Simulation summary

With DFT-r2SCAN, we obtain for Sn3GaNb12 [Pmmm] an elastic constant (C11) of 235 GPa, an elastic constant (C12) of 142 GPa, an elastic constant (C13) of 139 GPa, an elastic constant (C22) of 242 GPa, an elastic constant (C23) of 128 GPa and an elastic constant (C33) of 247 GPa.
With DFT-r2SCAN, we obtain for VCeOTe2 [C2/m] a site moments (Ce) of 0.80 μB.
With DFT-HSE06, we obtain for V3Tl4F10 [I4/mmm] a sizes of the largest moments within atomic spheres (V) of 2.28 μB.
Calculations on fergusonite NbYO4 with DFT-r2SCAN yield an electrons per atom (filled shells, Y 4d) of 1.1, a band centre from the valence band top (filled shells, Y 4d) of -2.85 eV, an electrons per atom (filled shells, Nb 4d) of 2.6, a band centre from the valence band top (filled shells, Nb 4d) of -3.42 eV, an electrons per atom (filled shells, O 2p) of 4.9 and a band centre from the valence band top (filled shells, O 2p) of -2.11 eV.